Computed values

H2 on acac-precovered Rh(111) (2.5 acac/nm²) (1.57 nm² cell, acac: acetylacetonate) was studied in RPBE//rev-vdW-DF2 (remark: the same calculation in rev-vdW-DF2 missed its lab check on clean surfaces), where its adsorption energy, with more negative values meaning stronger binding equals -0.02 eV.
C2H2 adsorbed on the amorphous SiO2 surface carrying 4.1 OH per square nanometre (adsorbed without dissociation, 0.69/nm²) was studied in HSE06-D3//r2SCAN+rVV10 (remark: the same calculation in r2SCAN+rVV10 missed its lab check; one small patch, and a learned potential made the glass; the surface is metastable, as it has a lower form; at best metastable, as a reacted form is lower in r2SCAN+rVV10), where its E_ad (negative values indicate attraction to the surface) equals -0.51 eV.
Within RPBE//rev-vdW-DF2, O2 adsorbed on Ru(0001) precovered with 1.3 (Cp) per nm² (1.59 nm² cell) (remark: the same calculation in rev-vdW-DF2 missed its lab check on clean surfaces; an adsorbed state may be short-lived; it may split as it lands) is found to have an adsorption energy, with more negative values meaning stronger binding of -1.57 eV.
SiMe3(NMe2) adsorbed on Si(100)-(2×1), with one OH and one H on each dimer, and every OH on the same side of the row (adsorbed without dissociation, 0.85/nm²) was studied in RPBE-D3//r2SCAN+rVV10 (remark: not checked against measurements), where its E_ad (negative values indicate attraction to the surface) equals -0.77 eV.
Within optB88-vdW//rev-vdW-DF2, cyclo[C(CCH2)CHCHCHCH] adsorbed on Ru/Si-terminated CsCl-type RuSi(110) (remark: the same calculation in rev-vdW-DF2 missed its lab check) is found to have an adsorption energy, with more negative values meaning stronger binding of -2.35 eV and a formation energy relative to CH4(g) and H2(g) of 7.74 eV.
the GaCl3/α-Al2O3(0001) adsorption system, fluorinated surface with 15.3 bridging fluorine atoms/nm² (adsorbed without dissociation, 0.73/nm²) was studied in r2SCAN+rVV10 (remark: not checked against measurements; counts from the monomer, though the vapour can be largely dimers), where its E_ad (negative values indicate attraction to the surface) equals -0.39 eV.
Within r2SCAN+rVV10, tricarbonyl(2,3-dimethylbutadiene)ruthenium adsorbed on amorphous Si2N2O with 1.7 NH2, 3.4 OH and 3.4 NH per nm² (coverage 0.85 per nm², intact) (remark: not checked against measurements; one small patch, and a learned potential made the glass; the surface is metastable, as it has a lower form) is found to have an E_ad (negative values indicate attraction to the surface) of -0.84 eV.
Within rev-vdW-DF2//r2SCAN+rVV10, HBr adsorbed on a freestanding MoS2 monolayer with one S vacancy per 16 top-layer S sites (adsorbed without dissociation, 0.72/nm²) (remark: not checked against measurements) is found to have an E_ad (negative values indicate attraction to the surface) of -0.26 eV.
MoO2Cl2 adsorbed on Mo(110) precovered with 10.7 NH per nm² (1.12 nm² cell) was studied in optB88-vdW//rev-vdW-DF2 (remark: the same calculation in rev-vdW-DF2 missed its lab check on clean surfaces; the layer rearranges into a higher form than its reference, and a lower one may exist), where its adsorption energy, with more negative values meaning stronger binding equals -2.73 eV.
CO adsorbed on fluorinated monoclinic ZrO2(-111), with 18.0 F per nm² (coverage 0.75 per nm², intact) was studied in ωB97M-V//r2SCAN+rVV10 (remark: not checked against measurements; the surface is metastable, as it has a lower form), where its E_ad (negative values indicate attraction to the surface) equals -0.37 eV.
Within RPBE//rev-vdW-DF2, Ni(CO)4 on (010)-oriented NiSi with a mixed Ni/Si terminating layer (crystal axes chosen so that b < a < c) (remark: the same calculation in rev-vdW-DF2 missed its lab check) is found to have an adsorption energy, with more negative values meaning stronger binding of 0.01 eV and a formation energy relative to Ni(s), CH4(g), H2O(g) and H2(g) of 8.23 eV.
SiClI3(ads) on IrSi(011) (b < a < c setting) with outermost Si layer was studied in r2SCAN+rVV10//rev-vdW-DF2 (remark: the same calculation in rev-vdW-DF2 missed its lab check; some starts fell apart, so it may be short-lived), where its adsorption energy, with more negative values meaning stronger binding equals -0.95 eV and its formation energy w.r.t. HCl(g) + SiH4(g) + HI(g) + H2(g) equals -3.81 eV.
Within optB88-vdW//rev-vdW-DF2, BH2OC(CH3)(CHC(CH3)(O)) adsorbed on the Pt(111) surface (remark: the same calculation in rev-vdW-DF2 missed its lab check) is found to have an adsorption energy, with more negative values meaning stronger binding of -0.51 eV and a formation energy w.r.t. BH3(g) + H2O(g) + CH4(g) + H2(g) of 2.97 eV.
MoOCl4 adsorbed on the clean β-Mo2N(001) surface (adsorbed without dissociation, 0.69/nm²) was studied in rev-vdW-DF2 (remark: the same calculation in r2SCAN+rVV10 missed its lab check; the surface is metastable, as it has a lower form), where its E_ad (negative values indicate attraction to the surface) equals -6.05 eV.
Within ωB97M-V//r2SCAN+rVV10, BCl3 adsorbate on (2×1)-reconstructed diamond(100) terminated by one H per surface dimer atom (adsorbed without dissociation, 0.99/nm²) (remark: not checked against measurements) is found to have an E_ad (negative values indicate attraction to the surface) of -0.40 eV.
Within RPA@PBEsol//r2SCAN+rVV10, H2O adsorbed on bare W(110) (coverage 0.88 per nm², intact) (remark: not checked against measurements) is found to have an E_ad (negative values indicate attraction to the surface) of -0.62 eV.
Within ωB97M-V//r2SCAN+rVV10, hydroxylated β-Ga2O3(010) (5.8 terminal + 5.8 bridging OH per nm²) with adsorbed HBr (adsorbed without dissociation, 0.73/nm²) (remark: not checked against measurements; at best metastable, as a reacted form is lower in r2SCAN+rVV10) is found to have an E_ad (negative values indicate attraction to the surface) of -0.36 eV.
TiCl4/AlN(10-10), clean surface (adsorbed without dissociation, 1.08/nm²) was studied in ωB97M-V//r2SCAN+rVV10 (remark: not checked against measurements; partly dissociated, with a bond stretched by over 18%), where its E_ad (negative values indicate attraction to the surface) equals -4.81 eV.
Within HSE06-D3//r2SCAN+rVV10, SiH3(NEt2) adsorbed on amorphous HfO2 with 6.7 OH per nm² (coverage 0.84 per nm², intact) (remark: not checked against measurements; one small patch, and a learned potential made the glass) is found to have an E_ad (negative values indicate attraction to the surface) of -1.25 eV.
TiF3 on the Si-terminated (111) surface of C54-phase TiSi2 was studied in RPBE//rev-vdW-DF2 (remark: the same calculation in rev-vdW-DF2 missed its lab check), where its adsorption energy, with more negative values meaning stronger binding equals -1.14 eV and its E_f [reference phases: Ti(s), HF(g), H2(g)] equals -4.51 eV.
HNMe2 adsorbed on bare Ge(100), with buckled dimers (p(2×2)) (adsorbed without dissociation, 0.78/nm²) was studied in r2SCAN+rVV10 (remark: this method missed its lab check), where its E_ad (negative values indicate attraction to the surface) equals -1.63 eV.
Within rev-vdW-DF2, In(CH3)3 adsorbed on the clean RuAl(110) surface (adsorbed without dissociation, 1.00/nm²) (remark: the same calculation in r2SCAN+rVV10 missed its lab check; at best metastable, as a reacted form is lower in r2SCAN+rVV10) is found to have an E_ad (negative values indicate attraction to the surface) of -1.22 eV.
Within rev-vdW-DF2, the WF6 adsorption complex on clean Ta(110) (adsorbed without dissociation, 0.81/nm²) (remark: the same calculation in r2SCAN+rVV10 missed its lab check; at best metastable, as a reacted form is lower in r2SCAN+rVV10) is found to have an E_ad (negative values indicate attraction to the surface) of -1.40 eV.
Within r2SCAN+rVV10//rev-vdW-DF2, Cu(acac)2 adsorbed on Al-terminated θ-CuAl2(001) precovered with 15.9 Al per nm² (1.83 nm² cell, acac: acetylacetonate) (remark: the same calculation in rev-vdW-DF2 missed its lab check on clean surfaces; a bond is so stretched that an adsorbate may be little more than its pieces; an adsorbed state may be short-lived; it may split as it lands) is found to have an adsorption energy, with more negative values meaning stronger binding of -4.38 eV and a change in adsorbate binding energy from the clean surface (positive = weakened, negative = strengthened) of 0.11 eV.